DFT results

| compound | system | functional | remark | result |
|---|---|---|---|---|
| fluorinated wurtzite ZnO(10-10) with 11.9 F per nm² | Si atom (bonded to 3 C and Cl) of intact adsorbed SiMe3Cl, adsorption density 0.75 nm⁻² | r²SCAN+rVV10 | the surface is metastable, as it has a lower form; at best metastable, as a reacted form is lower; a bond of the surface opens | min. Si-C bond distance 1.84 Å; longest Si-C bond distance 1.85 Å; Si-Cl bond distance 2.17 Å; height h above the top non-H atom of the adsorbate-free slab 2.5 Å |
| bare 4H-SiC(11-20) | surface Si atom (bonded to 3 C, and to C of the adsorbate; 0.1 Å above the adsorbate-free surface's top heavy atom) beside reacted SiMe3Cl (split into C2H6ClSi (on C and Si) and CH3 (on Si)), coverage 0.93 per nm² | r²SCAN+rVV10 | other products may be lower | min. Si-C bond distance 1.83 Å; longest Si-C bond distance 1.93 Å; r(Si_surf–C_ads) 1.88 Å |
| hydroxyl-free, siloxane-reconstructed α-quartz SiO<sub>2</sub>(0001) surface | Si atom (in C3H9Si; bonded to 3 C, and to O of the surface) of the adsorbed product of the step SiMe3(NMe2) → SiMe3* + NMe2*, adsorption density 0.70 nm⁻² | r²SCAN+rVV10 | the product may have lower forms | min. Si-C bond distance 1.86 Å; longest Si-C bond distance 1.87 Å; Si–O(surf) bond length 1.67 Å; height h above the top non-H atom of the adsorbate-free slab 2.4 Å |